{"formula": "TiTeS", "sg": "Cm, monoclinic", "xc": "SCAN+rVV10", "remark": "doubtful: the cell and its end members may not have kept one structure", "energy of mixing from TiTe2 and TiS2 in the R3m structure [meV/atom]": -16.72}